[MS1] CsInBr3 (P-1, no. 2), (010) slab, 22.5 Å film (remark: doubtful: it includes the strain energy of another functional's geometry): surface energy γ = 0.10 J/m2
[r2SCAN+D3(BJ)] TiP2S6 (R3): a-axis lattice constant = 5.994 Å, length of lattice vector c = 19.04 Å
[r2SCAN meta-GGA] Mo6CoPt (P4/mmm), neutral Mo-on-Co antisite, 32-atom cell, from the pure elements: formation energy = 0.42 eV
[GGA-PBEsol] Heusler MnCo2Ge, Mg substitutional on Mn, 1 in 8: density of electronic states g(E) within roughly 0.4 eV on either side of the Fermi level = 0.419 states/eV per atom, near-E_F spin polarization = 62.91 %, net spin magnetic moment per cell = 35.01 Bohr magnetons, highest spin magnetic moment among all atomic sites = 2.987 Bohr magnetons
[r2SCAN meta-GGA] WMoC (P-3m1, no. 164), (10-10) slab, 10.5 Å film: average nearest-neighbor distance = 2.081 Å, slab thickness between the outermost nuclei = 9.126 Å, shortest interatomic contact = 2.020 Å
[r2SCAN meta-GGA] CsCrTe2 (R3m, no. 160), neutral Te vacancy (site 1 of 2), 28-atom cell: average outward displacement of the defect's nearest neighbors = 0.212 Å, maximum host-atom displacement Δr_max = 0.213 Å
[HSE06 hybrid DFT] ordered Sc0.75Al0.25N (Pmmn, no. 59), (001) slab, 12.3 Å film: conduction band minimum below the vacuum level = 2.16 eV
[DFT-LDA] Zn6S5Se (C2, no. 5), (100) slab, 11.5 Å film: conduction band minimum below the vacuum level = 3.99 eV